Simulation summary

optB88-vdW gives Al2Co (space group #225) an average volume per atom of 15.0 Å^3/atom.
AM05 gives Rb2NaRhI4Br2 (space group C2/m) (at 1 GPa) an average volume per atom of 35.8 Å^3/atom.
r²SCAN predicts that Cu6AgPt (space group #123) has an average volume per atom of 12.7 Å^3/atom.
PET-OMat-S (machine-learned potential) gives ZnCd2MgTe4 (space group #38) an average volume per atom of 34.1 Å^3/atom.